HSE06 predicts that C on Si's site with added F near the interface of nitrided SiO2 on the polar faces of 4H-SiC (0.7 Å into the 4H-SiC from interface 1, the Si face, (0001), of 4H-SiC against nitrided SiO2) (remark: one site in one model; not checked against measurements) has a fluorine binding energy (> 0 if bound) relative to the interstitial 7.3 Å within 4H-SiC, EF at the VBM of 4H-SiC of 5.86 eV, a F trapping energy relative to the F interstitial 7.3 Å into 4H-SiC (positive = bound), EF at the gap center of 4H-SiC of 5.15 eV and a binding energy (positive if bound) relative to interstitial F 7.3 Å into the 4H-SiC, Fermi level at the CBM of 4H-SiC of 5.07 eV.